Computed values

Within mBEEF, ZnTiF6 (zinc hexafluorotitanate) [C2/m] (remark: doubtful) is found to have a hole effective mass (harmonic mean over directions) of 1.309 m_e.

Within HSE06, ScO2 [C2/m] (+1.5% uniaxial strain along [100]) (remark: without LO-TO splitting) is found to have a maximum zone-center phonon frequency (no LO-TO splitting) of 1037 cm-1.